Calculated properties

GGA-PBEsol run on W3GeSi5 (Fmm2), (010) facet, slab thickness = 13.7 Å finished: mean distance to the closest neighbouring atom = 2.542 Å, height difference between the highest and lowest nuclei in the film = 11.56 Å, shortest nearest-neighbor distance = 2.499 Å
PBE+D3(BJ) run on HfTaSe2Te2 (Pm), freestanding sheet, 3L finished: mean distance to the closest neighbouring atom = 2.681 Å, separation of the outermost nuclei along the surface normal = 16.25 Å, mean layer spacing = 6.381 Å
GGA-PBEsol run on V3RuCo2Si3 (Imm2), (100) facet, slab thickness = 7.7 Å finished: mean distance to the closest neighbouring atom = 2.266 Å, height difference between the highest and lowest nuclei in the film = 6.006 Å, shortest nearest-neighbor distance = 2.166 Å
GGA-PBEsol run on ε-Ag3Sn (Pmmn), (100) facet, slab thickness = 9.5 Å finished: mean distance to the closest neighbouring atom = 2.902 Å, height difference between the highest and lowest nuclei in the film = 7.288 Å, shortest nearest-neighbor distance = 2.882 Å
GGA-PBE run on TiWO5 (Pmn21), (100) facet, slab thickness = 3.8 Å finished: mean distance to the closest neighbouring atom = 1.779 Å, height difference between the highest and lowest nuclei in the film = 3.111 Å, shortest nearest-neighbor distance = 1.719 Å
GGA-PBE run on rock-salt HfN (Fm-3m), (001) facet, slab thickness = 6.8 Å finished: mean distance to the closest neighbouring atom = 2.204 Å, height difference between the highest and lowest nuclei in the film = 4.724 Å, shortest nearest-neighbor distance = 2.134 Å
GGA-PBEsol run on RbMnSb (P4/nmm), (100) surface, 6.9 Å film (remark: not the ground state) finished: mean distance to the closest neighbouring atom = 2.868 Å, height difference between the highest and lowest nuclei in the film = 5.559 Å, shortest nearest-neighbor distance = 2.583 Å
GGA-PBE run on hexagonal Na3Sb (P63/mmc), (10-10) surface, 13.9 Å film finished: mean distance to the closest neighbouring atom = 3.004 Å, height difference between the highest and lowest nuclei in the film = 12.25 Å, shortest nearest-neighbor distance = 2.877 Å
GGA-PBEsol run on GeSiO4 (Pc), (010) surface, 5.1 Å film finished: mean distance to the closest neighbouring atom = 1.648 Å, height difference between the highest and lowest nuclei in the film = 2.835 Å, shortest nearest-neighbor distance = 1.609 Å
GGA-PBEsol run on GaNO4 (I-4), (100) facet, slab thickness = 9.1 Å finished: mean distance to the closest neighbouring atom = 1.428 Å, height difference between the highest and lowest nuclei in the film = 10.92 Å, shortest nearest-neighbor distance = 1.205 Å
rev-vdW-DF2 run on ordered W0.5Mo0.5Se2 (Pmmn), freestanding sheet, 1L nanosheet finished: mean distance to the closest neighbouring atom = 2.538 Å, separation of the outermost nuclei along the surface normal = 3.356 Å, lattice constant a = 3.300 Å, unit cell dimension b = 5.716 Å
GGA-PBEsol run on Ta2NbP3 (Amm2), (010) facet, slab thickness = 6.6 Å (remark: doubtful: the cells may differ in a second way, such as a distortion that only some of them made, so their differences needn't come from the stated change) finished: mean distance to the closest neighbouring atom = 2.498 Å, height difference between the highest and lowest nuclei in the film = 6.104 Å, shortest nearest-neighbor distance = 2.460 Å
PBE+D3(BJ) run on ordered Hf0.5Zr0.5SeTe (C2/m), freestanding sheet, 2L finished: mean distance to the closest neighbouring atom = 2.738 Å, separation of the outermost nuclei along the surface normal = 10.22 Å, mean layer spacing = 6.463 Å
GGA-PBEsol run on Ag2NiSn, (100)-oriented slab, film thickness ~9 Å, plane indexed on the ordered lattice, Au replacing the outermost Ni atoms finished: mean distance to the closest neighbouring atom = 2.773 Å, separation of the outermost nuclei along the surface normal = 7.241 Å, minimum distance d_min from a substitution site to any atom in the rest of the slab = 2.818 Å
GGA-PBEsol run on TaSi2, (0001)-oriented slab, around 9 angstroms thick, outermost silicon swapped out for arsenic finished: mean distance to the closest neighbouring atom = 2.595 Å, separation of the outermost nuclei along the surface normal = 7.082 Å, minimum distance d_min from a substitution site to any atom in the rest of the slab = 2.740 Å
GGA-PBE run on HfSn2Te3S2Se, freestanding sheet finished: mean distance to the closest neighbouring atom = 2.683 Å, separation of the outermost nuclei along the surface normal = 3.555 Å, lattice constant a = 3.821 Å, unit cell dimension b = 20.97 Å, average distance d_avg from S to the 3 nearest atoms = 2.625 Å, average distance d_avg from Te to the 3 nearest atoms = 2.963 Å
GGA-PBEsol run on TiPdSi2 (Pmn21), (100) facet, slab thickness = 9.8 Å finished: mean distance to the closest neighbouring atom = 2.486 Å, height difference between the highest and lowest nuclei in the film = 8.016 Å, shortest nearest-neighbor distance = 2.436 Å
PBE+D3(BJ) run on Bi3SbTe6 (Cm), sheet, 2 layers finished: mean distance to the closest neighbouring atom = 3.062 Å, separation of the outermost nuclei along the surface normal = 17.69 Å, mean layer spacing = 10.15 Å
GGA-PBE run on In2GaAsSb2 (Imm2), (010) facet, slab thickness = 20.2 Å finished: mean distance to the closest neighbouring atom = 2.661 Å, height difference between the highest and lowest nuclei in the film = 18.36 Å, shortest nearest-neighbor distance = 2.600 Å
GGA-PBE run on SnBi (I-4m2), (100) facet, slab thickness = 9.3 Å finished: mean distance to the closest neighbouring atom = 3.101 Å, height difference between the highest and lowest nuclei in the film = 6.085 Å, shortest nearest-neighbor distance = 3.088 Å
GGA-PBEsol run on TaVP2 (Imm2), (100) facet, slab thickness = 9.6 Å finished: mean distance to the closest neighbouring atom = 2.369 Å, height difference between the highest and lowest nuclei in the film = 8.250 Å, shortest nearest-neighbor distance = 2.228 Å
GGA-PBEsol run on Fe2GaN (P21), (100) facet, slab thickness = 12.2 Å finished: mean distance to the closest neighbouring atom = 1.936 Å, height difference between the highest and lowest nuclei in the film = 12.26 Å, shortest nearest-neighbor distance = 1.767 Å
GGA-PBEsol run on rock-salt TiC (Fm-3m), (001) surface, 12.9 Å film finished: mean distance to the closest neighbouring atom = 2.113 Å, height difference between the highest and lowest nuclei in the film = 10.84 Å, shortest nearest-neighbor distance = 2.067 Å
LDA run on ordered Zr0.5Ti0.5Ge0.5Si1.5 (C2), (100) facet, slab thickness = 4.3 Å finished: mean distance to the closest neighbouring atom = 2.480 Å, height difference between the highest and lowest nuclei in the film = 2.392 Å, shortest nearest-neighbor distance = 2.391 Å